Calculations on ZB indium(III) phosphide (-1% equibiaxial strain in (110)) with MACE-MPA-0 (machine-learned potential) yield an energy relative to the unstrained structure of 2.047 meV atom⁻¹ and a mean in-plane stress (negative in compression) of -1.231 GPa.
With PBEsol+D3(BJ), we obtain for rock-salt strontia (-1% equibiaxial strain in (111)) an energy relative to the unstrained structure of 2.037 meV atom⁻¹ and a mean in-plane stress (negative in compression) of -1.939 GPa.